Calculated properties

According to LDA, ordered CuGa0.5Al0.5Se2 in No. 82 (ε_[100] = +3%, uniaxial) has a hole mass (harmonic mean over directions) of 0.150 m_e.
According to PET-OMat-S (machine-learned potential), BaLa3SSb3 in No. 187 (remark: without LO-TO splitting) has a highest zone-center phonon frequency of 251 cm⁻¹.